First-principles data

## tantalum(IV) carbide (Fm-3m), Hf diffusion by exchange with a vacancy, substituting for Ta, as a complex with a vacant Ta site
PBEsol on r²SCAN geometries results
remark: not checked against measurements; activation energies built on it missed their lab check
activation energy for migration in three dimensions: 5.72 eV
energy of the highest solute–vacancy exchange transition state above the lowest-energy solute–vacancy pair: 5.68 eV